{"compound": "zinc-blende tin carbide", "system": "+0.8% strain applied along the [110] axis", "method": "PBEsol+D3(BJ)", "computed energy gap [eV]": 0.85}
{"compound": "PdRu", "space_group": "P4/mmm, No. 123", "method": "DFT (PBEsol)", "compression modulus [GPa]": 272}